Within r²SCAN+rVV10, 3.3 Cl atoms nm⁻² on initially bare Si₀.₅Ge₀.₅(100) with p(2×2) buckled dimers (1.23 nm² cell) (remark: from a provisional projection; one random arrangement of the alloy) is found to have a bond-averaged Cl-Si ICOHP for added Cl atoms with Si coordination number 1 of -6.94 eV and an ICOBI-derived mean bond order of Cl–Si bonds formed by added Cl having 1 Si in the first coordination shell of 0.88. Within DFT-r2SCAN, an extra B atom in amorphous Ta39Al14N47 (relaxed from the largest voids, mean over sites) (remark: a learned potential made the glass) is found to have an atoms-in-molecules (AIM) charge on B in its relaxed site of 0.93 e, a Bader volume of B at its equilibrium site of 5.8 Å3, a m_B at the local minimum of 0 μB and a nearest-neighbor distance of B in the relaxed structure of 1.55 Å. Within DFT-HSE06, the fluorine–vacancy complex (F_O–V_Si) in zircon-type ZrSiO₄ (charge 0, spin 1/2, about Cs symmetry, nucleus: O with 1 O at 1.31 Å and 2 Zr at 2.17 to 2.84 Å, with the most spin, mean of 2 alike) is found to have an oxygen-17 hyperfine interaction tensor eigenvalue closest to zero of 40.4 MHz, a ¹⁷O HFC principal value A_ii (second largest in magnitude) of 47.4 MHz, a ¹⁷O principal hyperfine coupling constant (largest in magnitude) of -217 MHz and a core contribution to the ¹⁷O Fermi contact term of 72.9 MHz. Within harmonic transition-state theory on RPBE//rev-vdW-DF2, the reaction Rh(EtCp)(chd)* → Rh(cyclo[C(CHCH3)CHCHCHCH])(chd)* + H* on Rh(111) precovered with 5.7 NH per nm² (1.57 nm² cell, chd: 1,3-cyclohexadiene) (remark: the barrier may be too high, as the path starts above the reactants' lowest state; any barrier to entering the layer is left out; may be too fast, as any rise to the separated fragments isn't counted) is found to have a log₁₀ of the reaction probability per gas-surface collision at 300 °C, without blocking by the layer of -26.7. The aluminum–vacancy complex (Al_Si–V_Si) in 4H-SiC (No. 186) (on the hexagonal site of Si and the quasi-cubic site of Si, net spin 3 μB at charge -2 and 2 μB at charge -3) was studied in DD-r²SCAN (remark: the spin is unsure; the pair isn't bound at some charges; such values missed their lab check), where its emission FWHM at 0 K for hole capture in charge state -3 equals 0.39 eV. Within DFT-HSE06, a Ge dangling bond (backed by two Si and one Ge) near the interface of SiO2 on relaxed Si0.5Ge0.5(001) (1.4 Å into the Si0.5Ge0.5 from interface 1, total charge 0, reaction: Ge-Cl + H2O → Ge-OH + HCl) (remark: one path at one site in one model; not checked against measurements) is found to have an IS energy vs. isolated neutral passivated site + H₂O(g) of 0.31 eV and an energy of the reaction end point, taking the isolated charge-neutral passivated site plus H₂O(g) as zero of 1.07 eV. Within LAK on r²SCAN geometries, an O atom (bonded to 3 In; 3.62 Å from the defect) at interstitial H (charge +1; as a hydroxyl; nearest metals In at 2.5 Å, In at 2.6 Å, In at 2.6 Å, In at 3.0 Å and In at 3.4 Å) in In₂O₃ in the amorphous state (remark: such values missed their lab check; a learned potential made the glass) is found to have a NQCC C_Q for ¹⁷O of 4.44 MHz. Within DD-r²SCAN, rhodium substituting for tin in rutile SnO₂ (net spin 1 μB at charge 0 and 0 μB at charge -1) (remark: such values missed their lab check) is found to have an E_em for electron capture at q = 0 (vertical, if radiative) of 0.61 eV, a Franck-Condon photoionization energy for electron release from charge -1 of 2.06 eV, a vertical PL energy, valence band hole captured by the defect at q = -1 of 1.93 eV and a vertical photoionization energy for hole emission from charge state 0 of 3.38 eV.